## FrKI2 [R-3m]
r²SCAN + spin-orbit coupling results
valence-band spin splitting: 0.00 meV
linear-in-k valence-band spin-splitting parameter: 0.00 eV Å
spin-splitting energy ΔE (CB): 0.00 meV
spin-splitting coefficient α$_{CB}$: 0.00 eV Å

## Fr$_{2}$MgTe$_{2}$ [Ibam]
r²SCAN + spin-orbit coupling results
valence-band spin splitting: 0.00 meV
linear-in-k valence-band spin-splitting parameter: 0.00 eV Å
spin-splitting energy ΔE (CB): 0.00 meV
spin-splitting coefficient α$_{CB}$: 0.00 eV Å

## calcium stannate (CaSnO$_{3}$) [I4/mcm]
r²SCAN + spin-orbit coupling results
valence-band spin splitting: 0.00 meV
linear-in-k valence-band spin-splitting parameter: 0.00 eV Å
spin-splitting energy ΔE (CB): 0.00 meV
spin-splitting coefficient α$_{CB}$: 0.00 eV Å

## SrThN$_{2}$ [R$\bar{3}$m]
r²SCAN + spin-orbit coupling results
valence-band spin splitting: 0.00 meV
linear-in-k valence-band spin-splitting parameter: 0.00 eV Å
spin-splitting energy ΔE (CB): 0.00 meV
spin-splitting coefficient α$_{CB}$: 0.00 eV Å

## C$_{14}$H$_{19}$BF$_{2}$O$_{3}$ [P$\bar{1}$]
r²SCAN + spin-orbit coupling results
valence-band spin splitting: 0.00 meV
linear-in-k valence-band spin-splitting parameter: 0.00 eV Å
spin-splitting energy ΔE (CB): 0.00 meV
spin-splitting coefficient α$_{CB}$: 0.00 eV Å

## K2NaPaTe4 [P2/m]
r²SCAN + spin-orbit coupling results
valence-band spin splitting: 0.00 meV
linear-in-k valence-band spin-splitting parameter: 0.00 eV Å
spin-splitting energy ΔE (CB): 0.00 meV
spin-splitting coefficient α$_{CB}$: 0.00 eV Å

## In$_{2}$Ga$_{3}$As$_{3}$S$_{3}$ [Pmm2]
r²SCAN + spin-orbit coupling results
valence-band spin splitting: 0.00 meV
linear-in-k valence-band spin-splitting parameter: 0.14 eV Å
spin-splitting energy ΔE (CB): 0.00 meV

## C$_{15}$H$_{12}$O$_{7}$ [P$\bar{1}$]
r²SCAN + spin-orbit coupling results
valence-band spin splitting: 0.00 meV
linear-in-k valence-band spin-splitting parameter: 0.00 eV Å
spin-splitting energy ΔE (CB): 0.00 meV
spin-splitting coefficient α$_{CB}$: 0.00 eV Å